First-principles data

Formula & Symmetry & Case & Theory & Remark & Result \\
\hline
ordered Hf$_{0.5}$Zr$_{0.5}$O$_2$ & Pc & Zr-site Y complexed with Hf-site Al, polar orthorhombic phase, Hf and Zr in alternate (001) planes, charge -1, spin 1/2, about C1 symmetry, nucleus: Hf with 7 O at 2.02 to 2.37 Å, 2.37 Å from the atom with the most spin & r²SCAN on HSE06 geometries & this charge is never the stable one & site spin magnetisation (Voronoi-cell integration) -0.010 electrons \\
monoclinic HfO$_2$ & P2$_1$/c & interstitial O complexed with Hf-site Nb, charge 0, spin 1/2, about C1 symmetry, nucleus: Hf with 8 O at 2.06 to 2.34 Å, 2.11 Å from the atom with the most spin & PBEsol on HSE06 geometries & this charge is never the stable one & site spin magnetisation (Voronoi-cell integration) -0.011 electrons \\
4H-SiC & - & C-site F complexed with Si-site B, 4H polytype, charge +1, spin 1/2, on the hexagonal site of Si and the quasi-cubic site of C, about C1 symmetry, nucleus: Si with 4 C at 1.89 to 1.92 Å, 3.11 Å from the atom with the most spin & PBEsol on HSE06 geometries & this charge is never the stable one & site spin magnetisation (Voronoi-cell integration) 0.018 electrons \\
diamond-cubic Ge & - & In–vacancy pair, at the measured lattice, charge -2, spin 1/2, about C2h symmetry, nucleus: Ge with 4 Ge at 2.44 to 2.45 Å, 4.13 Å from the atom with the most spin, mean of 4 alike, the higher in isotropic coupling's size of 2 such & r²SCAN on HSE06 geometries & probably depends on the cell's size; sensitive to the k-mesh & site spin magnetisation (Voronoi-cell integration) 0.015 electrons \\
cubic Y$_2$O$_3$ & - & O-site N complexed with Y-site Hf, charge +1, spin 1/2, on the Y site with 6 O at a mean 2.28 Å, about C1 symmetry, nucleus: Hf with 5 O at 2.10 to 2.18 Å and 1 N at 2.14 Å, part of the defect, 2.14 Å from the atom with the most spin & PBEsol on HSE06 geometries & - & site spin magnetisation (Voronoi-cell integration) -0.015 electrons \\
A-La$_2$O$_3$ & - & La-site Si complexed with La-site Ge, charge -1, spin 1/2, about C1 symmetry, nucleus: La with 7 O at 2.36 to 2.80 Å, 3.41 Å from the atom with the most spin & r²SCAN on HSE06 geometries & this charge is never the stable one & site spin magnetisation (Voronoi-cell integration) 0.030 electrons \\
monoclinic ZrO$_2$ & - & Zr-site Pd, charge +1, spin 1/2, about C1 symmetry, nucleus: Zr with 7 O at 2.03 to 2.39 Å, 2.39 Å from the atom with the most spin & r²SCAN on HSE06 geometries & a lower, rearranged state exists & site spin magnetisation (Voronoi-cell integration) -0.009 electrons \\
zinc-blende GaP & F-43m & Zn on Ga's site next to Zn on Ga's site, charge -1, spin 1/2, about C2v symmetry, nucleus: P with 4 Ga at 2.35 to 2.37 Å, 3.84 Å from the atom with the most spin, mean of 4 alike & DD-PBE0 on HSE06 geometries & probably depends on the cell's size & site spin magnetisation (Voronoi-cell integration) 0.018 electrons \\
alpha-Al$_2$O$_3$ & R-3c & Al-site Y complexed with Al-site La, charge -1, spin 1/2, about C1 symmetry, nucleus: Y with 7 O at 2.08 to 3.04 Å, part of the defect and with the most spin & hybrid DFT (HSE06) & - & site spin magnetisation (Voronoi-cell integration) 0.301 electrons; PAW-sphere s spin population of the atom 0.023 electrons; N$_p$↑ − N$_p$↓ in the atom's PAW sphere 0.061 electrons; d-orbital spin population in the atom's PAW sphere 0.255 electrons; atomic f spin population ρ$_f$ (PAW sphere) 0.006 electrons \\
diamond cubic Si & - & substitutional Sb atom complexed with a substitutional Au atom, charge +1, spin 1/2, about Cs symmetry, nucleus: Si with 4 Si at 2.34 to 2.36 Å, 3.75 Å from the atom with the most spin & hybrid DFT (HSE06) & the ground state is unsure & site spin magnetisation (Voronoi-cell integration) 0.027 electrons; PAW-sphere s spin population of the atom 0.002 electrons; N$_p$↑ − N$_p$↓ in the atom's PAW sphere 0.012 electrons; d-orbital spin population in the atom's PAW sphere 0.001 electrons \\
wurtzite GaN & - & N vacancy defect complexed with Ga-site Cd, charge +1, spin 1/2, about Cs symmetry, nucleus: Ga with 4 N at 1.89 to 1.96 Å, 3.18 Å from the atom with the most spin & hybrid DFT (HSE06) & this charge is never the stable one & site spin magnetisation (Voronoi-cell integration) 0.001 electrons; PAW-sphere s spin population of the atom 0.001 electrons; N$_p$↑ − N$_p$↓ in the atom's PAW sphere -0.001 electrons \\